## ordered AlP0.125As0.625Sb0.25 (R3m)
HSE12+SOC results
computed lowest direct bandgap: 1.478 eV